Calculated properties

Within DFT-r2SCAN, ordered SnSi1.5Ge0.5C2 (No. 1) (remark: doubtful: it includes the strain energy of another functional's geometry) is found to have a ΔE_mix vs. I-4 Si5C4Ge and I-4 Sn5C4Ge of 44.93 meV/atom.